First-principles data

| compound | system | functional | remark | result |
|---|---|---|---|---|
| otherwise H-passivated Si(001)-(2 × 1) surface | reaction GeH3Cl(g) → GeH3* + Cl* (dissociative adsorption) at the two atoms of one dimer (bare Si and bare Si), A_cell = 2.36 nm² | HSE06-D3(BJ)//r2SCAN+rVV10 | not checked against measurements | reactant adsorption energy (negative if bound) -0.66 eV; E_rxn of the product vs. separated reactants -2.97 eV |
| α-cristobalite SiO2(101) with 2.4 OSiMe3 and 2.4 OH per nm² | etch step (*O)Si(CH3)3 + H2O(g) → (*O)Si(CH3)2(OH) + CH4(g) (H2O replacing CH3), 1.63 nm² cell | RPBE//r2SCAN+rVV10 | not checked against measurements | adsorption energy before reaction (negative if bound) -0.17 eV; net reaction energy including product desorption, relative to the separated reactants -1.53 eV; energy of the adsorbed products relative to the separated reactants, before desorption -1.03 eV |
| clean Ge(001)-(2×1) surface with Si as the topmost atomic layer | reaction Si2H6(g) → SiH3* + SiH3* (dissociative adsorption; the two halves go to the two atoms of one dimer) at whichever two nearby dimer atoms give the lowest path (bare Si and bare Si), in-plane supercell area 2.56 nm² | r2SCAN+rVV10 | not checked against measurements | adsorption energy before reaction (negative if bound) -0.60 eV; reaction energy with the separated reactants as the zero of energy, to the product -2.60 eV |